Computed values

crystal  case  method  remark  lower limit of log10 of the uptake rate on Ru(0001) over that on SiO2 (150 °C)  upper limit of log10 of the uptake rate on Ru(0001) over that on SiO2 (150 °C)
bare Ru(0001) surface relative to amorphous SiO<sub>2</sub> with 4.1 OH nm⁻²  initial uptake of (1,3-cyclohexadiene)(p-cymene)ruthenium after the inhibitor acetic acid (100 Pa; a full layer wherever it stays), precursor gas at 10 Pa  transition-state theory on optB88-vdW//r²SCAN+rVV10 (no better than guessing on published processes)  r2SCAN+rVV10 missed its lab check on sticking probabilities; first steps on ideal surfaces, not a film's selectivity; one patch of a glass that a learned potential made; the limits are for a further step that takes 1 s or no time; the slab has a lower form; this approach missed its lab check on selectivity; uptake on Ru(0001) is rough; uptake on SiO2 may be too low  -19.4  -6.5